crystal & space group & system & theory & remark & result \\
\hline
orthorhombic C₄HfNbW₂ & Cmmm & - & DFT-HSE06 & doubtful: it includes the strain energy of another functional's geometry & enthalpy of formation -0.30 eV per atom \\
tetragonal ZnZr₃ & I4/mmm & - & DFT-HSE06 & - & theoretical E_g 0.00 eV \\
monoclinic Cd₂PbSe₃SrTe & Pm & - & PET-OMAD-S (machine-learned potential) & - & lowest zone-center optical phonon frequency (negative if imaginary) 33.58 cm⁻¹ \\
orthorhombic CoMo₄Nb & Cmmm & - & DFT-r2SCAN & without LO-TO splitting & highest optical phonon frequency at Γ 251 cm⁻¹ \\
trigonal BaCu₂GeS₄ & P3₁21 & +1.6% biaxial strain in the (0001) plane, other dimensions held & DFT-r2SCAN & - & ⟨d_NN⟩ 2.398 Å; minimum distance from Ba to its nearest neighbors 3.184 Å; longest Ba–X distance (X = first-shell neighbor) 4.049 Å \\
tetragonal Al₂Co₃V & P4/mmm & +1.2% uniaxial strain along [001] & DFT-PBEsol & - & total magnetic moment per atom 0.35 μ_B/atom \\
hexagonal MoSe₄V & P6̄m2 & - & DFT-HSE06 & - & largest on-site spin moment 1.252 μB \\
tetragonal NiRuSc₂ & P4/mmm & at 5 GPa & vdW-DF3-opt2 & - & mean atomic volume 15.2 Å3/atom \\